DFT results

- MoPI [P63mc], Se substituting for I, 25% Se: DFT-LDA DOS near EF (about ±0.4 eV) 0.354 states/eV per atom
- MnCoGe2 [P6/mmm]: r2SCAN meta-GGA DOS near EF (about ±0.4 eV) 0.470 states/eV per atom, near-EF spin polarization -13.65 %, largest single-site spin moment (m_max) 2.190 Bohr magnetons